Within r2SCAN, Na₂LiAuTe₂ (space group Ibam, orthorhombic) is found to have an average volume per atom of 28.9 Å3/atom. ZrRu₂Zn (space group Fm-3m, cubic) was studied in r²SCAN+rVV10, for the best-conducting or the mean polarisation, where its Epl of the lowest plasmon mode (best-conducting or average polarization) equals 14.78 eV.